Computed values

When an O atom (neighbours Ga at 1.86 Å (which has 4 O), Zn at 1.90 Å (4 O), Ga at 1.98 Å (4 O); 2.57 Å from the defect) at an O vacancy (charge +1; the missing O was bonded to 2 Ga and 1 Zn; nearest metals Ga at 1.7 Å, Ga at 2.5 Å, Zn at 2.6 Å, Ga at 2.9 Å and Ga at 3.5 Å) in amorphous In-Ga-Zn oxide (In:Ga:Zn = 1:4:1) is calculated with LAK on r2SCAN geometries (remark: not checked against measurements; a learned potential made the glass; it may ionize in a larger cell; this form is never the stable one in HSE06), the ¹⁷O isotropic hyperfine coupling constant is -120 MHz, the smallest-magnitude principal component of the oxygen-17 hyperfine interaction is -113 MHz, the intermediate-magnitude ¹⁷O A-tensor principal component is -113 MHz and the largest-magnitude principal component of the oxygen-17 hyperfine interaction is -134 MHz.
We ran r²SCAN on an O atom (neighbours Zn at 2.02 Å (which has 4 O), In at 2.07 Å (6 O), Zn at 2.14 Å (5 O), In at 2.18 Å (4 O); 5.28 Å from the defect) at an O vacancy holding one H (charge 0; as H on metal; the missing O was bonded to 2 Ga and 1 Zn; nearest metals Ga at 1.7 Å, Zn at 2.0 Å, Ga at 2.3 Å, Zn at 3.0 Å and Zn at 3.4 Å) in low-density amorphous structure of InGaZnO4 at 5.24 grams per cubic centimetre (remark: not checked against measurements; a learned potential made the glass; it may ionize in a larger cell; this form is never the stable one in HSE06) and found that its ¹⁷O isotropic hyperfine coupling constant is -67.0 MHz, its smallest-magnitude principal component of the oxygen-17 hyperfine interaction is -52.8 MHz, its intermediate-magnitude ¹⁷O A-tensor principal component is -52.9 MHz and its largest-magnitude principal component of the oxygen-17 hyperfine interaction is -95.2 MHz.